First-principles data

crystal & symmetry & system & method & density of states within about 0.4 eV of the Fermi energy [states/eV per atom] \\
\hline
SnSbTe$_3$ & P$\bar{1}$ & neutral point defect Te$_{\mathrm{Sn}}$, supercell of 30 atoms & HSE06 hybrid DFT & 0.324 \\
La2BiO2 & I4/mmm & Rh substituting for Bi, 1 in 5 & DFT (PBEsol) & 0.193 \\